First-principles data

At the HISS level, interstitial H near the HfO2/In-terminated InAs(001) interface (6.2 Å into the InAs from interface 1, the upper cation-terminated (001) face of InAs against HfO2, bonded to 1 As at charge +1, bonded to 1 In at charge -1) (remark: one site in one model; shallow levels aren't counted) shows a stable charge across the gap of InAs of 1 e.